Simulation summary

Crystal	Space group	Theory	Valence-band effective DOS at 300 K [per cm³]	Valence-band separation E_v1 − E_v2 within the VBM spin channel [eV]	Magnitude of the VBM offset between spin channels [eV]
Tl2NiCo3F12	C2/m	r2SCAN+U	1.2e+21	0.03	0.40